Simulation summary

At the ωB97M-V/C-PCM//B3LYP-D4 level, the splitting of Si(OH)3-OSiH3 (SiO2 model cluster) at the Si–O bond by H2O2 (its O–O bond remaining unbroken) under aqueous conditions (microsolvated by 3 extra waters, 1 mol/L etchant, associative route) (remark: this method missed its lab check) shows a G_rel of the reactant complex (RC) at 25 °C, with the infinitely separated reactants set to zero of 17.9 kJ/mol, a free energy ΔG of the reaction intermediate referenced to infinitely separated reactants (adduct, 25 °C) of 82.0 kJ/mol, a G(TS2) − G(separated reactants) for Si–O bond breaking with H transfer at 25 °C of 88.4 kJ/mol and a product-complex free energy at 25 °C, referenced to the free reactants of 43.8 kJ/mol. At the PBE0-D3(BJ)/SMD//B3LYP-D4 level, the aqueous cleavage of the Ge-Si bond of Ge(OH)2F-SiH3 (a cluster model of SiGe) by HF (3 further explicit waters, etchant at 1 mol/L, associative path) (remark: this method missed its lab check) shows a G_rel of the reactant complex (RC) at 25 °C, with the infinitely separated reactants set to zero of 17.9 kJ/mol, a ΔG‡(TS1) relative to separated reactants (Ge–F formation + 2 H transfers, 25 °C) of 29.1 kJ/mol, a free energy ΔG of the reaction intermediate referenced to infinitely separated reactants (adduct, 25 °C) of 22.7 kJ/mol, a G(TS2) − G(separated reactants) for Ge–Si bond breaking with H transfer at 25 °C of 187.8 kJ/mol and a product-complex free energy at 25 °C, referenced to the free reactants of 17.4 kJ/mol. According to ωB97M-V/SMD//B3LYP-D4, the HF2⁻-induced splitting of the Sn–O bond in a water-solvated tin silicate cluster (Sn(OH)3-OSi(OH)3) (3 additional explicit H₂O, etchant at 1 mol L⁻¹, path starting with binding of the new group at the metal center) (remark: this method missed its lab check; includes the metal's uptake of water; the metal may hold too few waters; forms with a further bridge, which can be much lower, were left out) has a G_rel of the reactant complex (RC) at 25 °C, with the infinitely separated reactants set to zero of -50.5 kJ/mol, a free energy of the Sn–F bond-forming transition state TS1 relative to the isolated reactants at 25 °C of -14.9 kJ/mol, a free energy of intermediate 1 (bond not yet cleaved, new ligand other than water bound to the metal) at 25 °C with respect to the separated reactants of -81.5 kJ/mol, a relative free energy of TS2 at 25 °C (Sn-F bond formation, separated reactants taken as zero) of -33.2 kJ/mol, a Gibbs free energy of the second intermediate (bond intact, new non-water ligand on the metal) relative to the separated reactants at 25 °C of -100.7 kJ/mol and a ΔG(TS3, 2 H transfers) vs. separated reactants at 25 °C of -70.3 kJ/mol. At the r²SCAN-D4/SMD//B3LYP-D4 level, the aqueous cleavage of the Si-N bond of Si(OH)3-NHSiH3 (a cluster model of silicon nitride) by water (helped by NH4⁺) (3 further explicit waters, etchant at 1 mol/L, associative path) (remark: this method missed its lab check) shows a G_rel of the reactant complex (RC) at 25 °C, with the infinitely separated reactants set to zero of 14.1 kJ/mol, a ΔG_TS1 referenced to the separate reactants (Si–O bond making and H transfer, T = 25 °C) of 56.6 kJ/mol, a Gibbs free energy of the first intermediate (adduct) relative to the separated reactants at 25 °C of 53.0 kJ/mol, a G(TS2, 2 H transfers) − G(separated reactants) at 25 °C of 44.9 kJ/mol, a ΔG of the second intermediate vs. separated reactants (adduct, 25 °C) of 21.1 kJ/mol and a free energy at 25 °C of the third activated complex (cleavage of the Si-N bond) with the separated reactants taken as zero of 29.5 kJ/mol. At the PBE0-D3(BJ)/SMD//B3LYP-D4 level, aqueous-phase HF2⁻-induced scission of the silicon–nitrogen bond in SiH(NH2)2-NHSiH3 (a cluster representing hydrogen-rich nitride or polysilazane) (microsolvated by 3 extra waters, 1 mol/L etchant, associative route) (remark: this method missed its lab check) shows a G_rel of the reactant complex (RC) at 25 °C, with the infinitely separated reactants set to zero of 18.9 kJ/mol, a free energy of the Si–F bond-forming transition state TS1 relative to the isolated reactants at 25 °C of 36.4 kJ/mol, a Gibbs free energy of the first intermediate (adduct) relative to the separated reactants at 25 °C of -32.4 kJ/mol, a relative free energy of TS2 at 25 °C (Si-F bond formation, separated reactants taken as zero) of 37.3 kJ/mol, a ΔG of the second intermediate vs. separated reactants (adduct, 25 °C) of 10.2 kJ/mol and a Gibbs energy ΔG of transition state 3 (hydrogen transfer step) with respect to infinitely separated reactants at 25 °C of 22.5 kJ/mol. According to PBE0-D3(BJ)/SMD//B3LYP-D4, the aqueous cleavage of the Zn-O bond of Zn(OH)(H2O)2-OZn(OH)(H2O)2 (a cluster model of an oxide of In, Ga, Zn or Sn, such as IGZO or ITO) by acetic acid (3 additional explicit H₂O, etchant at 1 mol L⁻¹, path starting with binding of the new group at the metal center) (remark: this method missed its lab check; includes the metal's uptake of water; the metal may hold too few waters; forms with a further bridge, which can be much lower, were left out) has a G_rel of the reactant complex (RC) at 25 °C, with the infinitely separated reactants set to zero of -35.3 kJ/mol, a free energy of the Zn–O bond-forming transition state TS1 relative to the isolated reactants at 25 °C of -30.8 kJ/mol, a G(intermediate) − G(separated reactants) at 25 °C (bond intact, new non-aqua ligand on the metal) of -42.8 kJ/mol, a Gibbs energy of the Zn–O cleavage transition state (TS2) at 25 °C measured from the reactants at infinite separation of -18.9 kJ/mol and a product-complex free energy at 25 °C, referenced to the free reactants of -40.3 kJ/mol. According to PBE0-D3(BJ)/SMD//B3LYP-D4, Si–Br bond cleavage in SiH3-Br by H2O in aqueous solution (extra explicit H2O: 3, medium: pure water, mechanism: associative) (remark: this method missed its lab check) has a G_rel of the reactant complex (RC) at 25 °C, with the infinitely separated reactants set to zero of 19.8 kJ/mol, a free energy ΔG of the reaction intermediate referenced to infinitely separated reactants (adduct, 25 °C) of 4.5 kJ/mol, a G(TS2) − G(separated reactants) for Si–Br bond breaking with H transfer at 25 °C of 10.2 kJ/mol and a product-complex free energy at 25 °C, referenced to the free reactants of -25.6 kJ/mol. According to ωB97M-V/SMD//B3LYP-D4, Si–N bond cleavage in Si(NH2)3-N(CH3)2 (a cluster model of SiCN) by HF together with H3O⁺ in aqueous solution (extra explicit H2O: 3, etchant: 1 mol/L, preassociated, mechanism: associative) (remark: this method missed its lab check) has a G_rel of the reactant complex (RC) at 25 °C, with the infinitely separated reactants set to zero of -58.4 kJ/mol, a free energy of the Si–F bond-forming transition state TS1 relative to the isolated reactants at 25 °C of -51.8 kJ/mol, a free energy ΔG of the reaction intermediate referenced to infinitely separated reactants (adduct, 25 °C) of -137.4 kJ/mol, a Gibbs energy of the Si–N cleavage transition state (TS2) at 25 °C measured from the reactants at infinite separation of -92.1 kJ/mol and a product-complex free energy at 25 °C, referenced to the free reactants of -219.3 kJ/mol. At the PBE0-D3(BJ)/SMD//B3LYP-D4 level, the wet-etch step in which aqueous HF cleaves the Si-Si bond of the SiH2(OH)-Si(GeH3)3 cluster representing SiGe (microsolvated by 3 extra waters, 1 mol/L etchant, associative route) (remark: this method missed its lab check) shows a G_rel of the reactant complex (RC) at 25 °C, with the infinitely separated reactants set to zero of 15.8 kJ/mol, a ΔG‡(TS1) relative to separated reactants (Si–F formation + 2 H transfers, 25 °C) of 57.6 kJ/mol, a Gibbs free energy of the first intermediate (adduct) relative to the separated reactants at 25 °C of 49.9 kJ/mol, a relative Gibbs energy of TS2 (Si-Si cleavage, 25 °C, separated reactants = 0) of 66.2 kJ/mol, a ΔG(IM2) relative to isolated reactants (bond cleaved, new group on central atom, T = 25 °C) of 56.2 kJ/mol and a ΔG(TS3, 2 H transfers) vs. separated reactants at 25 °C of 53.5 kJ/mol. At the r²SCAN-D4/SMD//B3LYP-D4 level, splitting of Si(CH3)2(OH)–OH (a cluster mimicking low-k organosilica) at the Si–O bond by F⁻ in water (microsolvated by 3 extra waters, 1 mol/L etchant, associative route) (remark: this method missed its lab check) shows a G_rel of the reactant complex (RC) at 25 °C, with the infinitely separated reactants set to zero of 15.7 kJ/mol, a free energy of the Si–F bond-forming transition state TS1 relative to the isolated reactants at 25 °C of 76.1 kJ/mol, a free energy ΔG of the reaction intermediate referenced to infinitely separated reactants (adduct, 25 °C) of 60.9 kJ/mol, a Gibbs energy of the Si–O cleavage transition state (TS2) at 25 °C measured from the reactants at infinite separation of 86.4 kJ/mol and a product-complex free energy at 25 °C, referenced to the free reactants of 24.5 kJ/mol. According to ωB97M-V/SMD//B3LYP-D4, the oxidation of the Ge-Si bond in the SiGe cluster model GeH(SiH3)F-SiH3 by aqueous peracetic acid (multistep oxidation in 1 M etchant with 3 extra explicit solvent waters) (remark: this method missed its lab check) has a G_rel of the reactant complex (RC) at 25 °C, with the infinitely separated reactants set to zero of 19.3 kJ/mol, a ΔG‡(TS1) relative to separated reactants (Si–O formation + 3 H transfers, 25 °C) of 75.9 kJ/mol, a ΔG (separated reactants → intermediate, bond uncleaved, T = 25 °C) of 75.5 kJ/mol, a Gibbs energy of the second transition state relative to the separated reactants (Ge-O forms, Ge-Si breaks, O-O breaks and H transfer, 25 °C) of 88.7 kJ/mol and a product-complex free energy at 25 °C, referenced to the free reactants of -434.8 kJ/mol. According to ωB97M-V/SMD//B3LYP-D4, acid hydrolysis of the Si–O bond in Si(OH)3-OZr(OH)3 (zirconium silicate cluster model) with H3O⁺ in aqueous solution (microsolvated by 3 extra waters, 1 mol/L etchant, associative route) (remark: this method missed its lab check; includes the metal's uptake of water; the metal may hold too few waters; forms with a further bridge, which can be much lower, were left out) has a G_rel of the reactant complex (RC) at 25 °C, with the infinitely separated reactants set to zero of -57.2 kJ/mol, a free energy of the Si–O bond-forming transition state TS1 relative to the isolated reactants at 25 °C of 18.1 kJ/mol, a Gibbs free energy of the first intermediate (adduct) relative to the separated reactants at 25 °C of 11.3 kJ/mol, a ΔG of the second intermediate vs. separated reactants (adduct, 25 °C) of -3.4 kJ/mol, a free energy at 25 °C of the third activated complex (cleavage of the Si-O bond) with the separated reactants taken as zero of 9.4 kJ/mol and a product-complex free energy at 25 °C, referenced to the free reactants of -37.3 kJ/mol. According to PBE0-D3(BJ)/SMD//B3LYP-D4, the oxidation of the Si–Ge bond in Si(OSiH3)(GeH3)2-GeH3 (a cluster model of native-oxide-covered SiGe) by aqueous peracetic acid (etchant conc. 1 M, single-step oxidation, 3 added explicit H₂O) (remark: this method missed its lab check) has a G_rel of the reactant complex (RC) at 25 °C, with the infinitely separated reactants set to zero of 24.0 kJ/mol, a Gibbs energy of the transition state relative to the separated reactants (Si-O forms, Ge-O forms, Si-Ge breaks, O-O breaks and H transfer, 25 °C) of 89.9 kJ/mol and a product-complex free energy at 25 °C, referenced to the free reactants of -407.5 kJ/mol. At the ωB97M-V/SMD//B3LYP-D4 level, the aqueous oxidation of the In-N bond of InCl2(H2O)-NH2 (a cluster model of InN) by Br2 (3 further explicit waters, etchant at 1 mol/L) (remark: this method missed its lab check; includes the metal's uptake of water; the metal may hold too few waters) shows a G_rel of the reactant complex (RC) at 25 °C, with the infinitely separated reactants set to zero of 15.3 kJ/mol and a product-complex free energy at 25 °C, referenced to the free reactants of -18.5 kJ/mol. At the LC-ωPBE-D3(BJ)/SMD//B3LYP-D4 level, the aqueous cleavage of the Si-O bond of Si(C(CH3)3)(OH)2-OSiH3 (a cluster model of a low-k film or a silane's monolayer) by OH⁻ (microsolvated by 3 extra waters, 1 mol/L etchant, associative route) (remark: this method missed its lab check) shows a G_rel of the reactant complex (RC) at 25 °C, with the infinitely separated reactants set to zero of -7.5 kJ/mol, a free energy of the Si–O bond-forming transition state TS1 relative to the isolated reactants at 25 °C of 72.1 kJ/mol, a free energy ΔG of the reaction intermediate referenced to infinitely separated reactants (adduct, 25 °C) of 48.6 kJ/mol, a Gibbs energy of the Si–O cleavage transition state (TS2) at 25 °C measured from the reactants at infinite separation of 63.8 kJ/mol and a product-complex free energy at 25 °C, referenced to the free reactants of 0.9 kJ/mol. At the PBE0-D3(BJ)/SMD//B3LYP-D4 level, the reaction of Si(SiH3)(OH)2-SiH3 (a silicon cluster model) with H3O⁺ in water that hydrolyzes the Si–Si bond (1 M etchant, +3 explicit H2O, direct reaction, no adduct formed) (remark: this method missed its lab check; probably too high, as the hydronium must stay beside the bond) shows a G_rel of the reactant complex (RC) at 25 °C, with the infinitely separated reactants set to zero of 23.8 kJ/mol, a ΔG(separated reactants → TS, 25 °C) for concerted Si–O formation, Si–Si cleavage and 3 H transfers of 135.3 kJ/mol and a product-complex free energy at 25 °C, referenced to the free reactants of -52.1 kJ/mol.